First-principles data

Cr₂Ru₃Al (#123) / optB88-vdW (remark: doubtful: it includes the strain energy of another functional's geometry) / ΔEf -0.13 eV/atom
PtZr₂Se₃Te₂S (#8) / LDA (remark: doubtful: it includes the strain energy of another functional's geometry) / ΔEf -0.89 eV/atom
C₃H₃BrN₂O₃ (#11) / LDA (remark: doubtful: it includes the strain energy of another functional's geometry) / ΔEf -0.29 eV/atom
Al2In2SbTe3 (Imm2) / r2SCAN (remark: doubtful: it includes the strain energy of another functional's geometry) / ΔEf -0.23 eV/atom
Li₂SrGeSe₄ (#121) / PBEsol / ΔEf -1.13 eV/atom
Ag₂FeCuAs₂O₈ (#81) / r2SCAN / ΔEf -1.02 eV/atom
SnPTe₃ (#148) / rev-vdW-DF2 / ΔEf 0.09 eV/atom
Mg₂HfZrSb₄ (#10) / r2SCAN / ΔEf -0.49 eV/atom
NbW₂O₆ (#136) / r2SCAN / ΔEf -2.26 eV/atom
HgBe₇S₆Se₂ (#156) / r2SCAN / ΔEf -0.96 eV/atom
ZrTiSn2S8 (C2/m) / PET-OMAD-S (machine-learned potential) / ΔEf -0.89 eV/atom
Cu₂GaVS₄ (#82) / PBEsol / ΔEf -0.57 eV/atom
Mn₃Fe₄Co (#10) / MACE-MPA-0 (machine-learned potential) / ΔEf 0.06 eV/atom
Ag2Cu5 (I4/mmm), started as Immm / BEEF-vdW (remark: doubtful: it includes the strain energy of another functional's geometry) / ΔEf 0.08 eV/atom
HfZn₃AlGa₂ (#12), ordered C2/m structure with 33% unlike-atom pairs / PBEsol / ΔEf -0.18 eV/atom
LuCu₂Al₃ (#191) / PET-OMat-S (machine-learned potential) / ΔEf -0.40 eV/atom
Co₃Al₂ (#166) / r2SCAN (remark: doubtful: it includes the strain energy of another functional's geometry) / ΔEf -0.19 eV/atom
WCoNi₂Ge₂ (#99) / r2SCAN / ΔEf 0.05 eV/atom
orthorhombic PdGe / LAK (remark: doubtful: it includes the strain energy of another functional's geometry) / ΔEf -0.28 eV/atom
BaSrPt₂Zn₃ (#8) / HSE06 (remark: doubtful: it includes the strain energy of another functional's geometry) / ΔEf -0.65 eV/atom
Mo₃PtNi₂ (#65) / SCAN (remark: doubtful: it includes the strain energy of another functional's geometry) / ΔEf -0.12 eV/atom
HfZrPt2Pd4 (P4/mmm) / r2SCAN / ΔEf -0.98 eV/atom
Sc₄AgNi₂Li (#166) / PET-OMat-S (machine-learned potential) / ΔEf -0.27 eV/atom
BaZrHf₂O₇ (#5) / SevenNet-0 (machine-learned potential) / ΔEf -3.31 eV/atom
TiNbNiAl₅ (#3) / PET-OMat-S (machine-learned potential) / ΔEf -0.35 eV/atom
CuAsSeTe (#166) / LDA (remark: doubtful: it includes the strain energy of another functional's geometry) / ΔEf 0.05 eV/atom
EuAuTeF (#129) / PBEsol / ΔEf -1.79 eV/atom
WOBr₄ (#79) / r2SCAN+rVV10 / ΔEf -1.20 eV/atom; vs expt.: formation enthalpy -130.1 kcal/mol, or -0.9403 eV/atom (298 K)
C₁₁H₂₀P₂O₃ (#1) / MS1 (remark: doubtful: it includes the strain energy of another functional's geometry) / ΔEf -0.31 eV/atom
InAl₃AsSb₃ (#38) / r2SCAN+D3(BJ) / ΔEf -0.27 eV/atom
Rb₂ZnGeSe₄ (#125) / PBEsol / ΔEf -0.78 eV/atom
Cs₃SbO₄ (#44) / MACE-MPA-0+D3(BJ) (machine-learned potential) / ΔEf -1.74 eV/atom